Computed values

[DFT-r2SCAN] Al3CuPtRu in No. 65: energy of formation = -0.73 eV/atom
[DFT-HSE06] Ba3CdGa3Sr3Zn2 in No. 44: energy of formation = -0.26 eV/atom
[DFT (LDA)] CuRh2Te4 in No. 227: energy of formation = -0.27 eV/atom
[MACE-MPA-0 (machine-learned potential)] Zr2Ta5 in I4/mmm: energy of formation = 0.04 eV/atom